Simulation summary

Within HSE06 hybrid DFT, K2HgSnTe4 (I-42m) is found to have a calculated band gap of 1.18 eV. Within DFT-LDA, Y31NbAg32 (Im-3m) is found to have a calculated band gap of 0.00 eV. Within r2SCAN+rVV10, TlSmTe₂ (R-3m) (remark: 4f levels left out) is found to have a calculated band gap of 0.69 eV. Li4SrP2 (R-3m) was studied in HSE06 hybrid DFT, where its calculated band gap equals 1.65 eV. pyrite-type CdSe₂ was studied in r2SCAN meta-GGA, where its calculated band gap equals 1.02 eV. Within HSE06 hybrid DFT, TbInGe₂O₇ (C2/c) (remark: 4f levels left out) is found to have a calculated band gap of 4.69 eV. Within DD-RSH-CAM with spin-orbit coupling, K2CdSnO4 (Pmn21) is found to have a calculated band gap of 5.17 eV. Within r2SCAN+rVV10, Cs₄CaI₆ (R-3c) is found to have a calculated band gap of 4.39 eV.